Mg₂Pt₃Si₂ (magnesium platinum silicide) (R3m) / r²SCAN / plasma frequency 4.95 eV / rms Fermi velocity 5.24 ×10⁵ m/s / resistivity times mean free path 13.0 ×10⁻¹⁶ Ω m² / lowest plasma frequency 4.45 eV / highest plasma frequency 5.18 eV / resistivity times mean free path along best axis 12.9 ×10⁻¹⁶ Ω m²